- TiCrY2O6 (space group No. 14): r2SCAN+U mean Bader basin volume (Y) 12.0 Å³, mean Bader basin volume (Cr) 7.5 Å³, mean Bader basin volume (Ti) 7.8 Å³, mean Bader basin volume (O) 12.2 Å³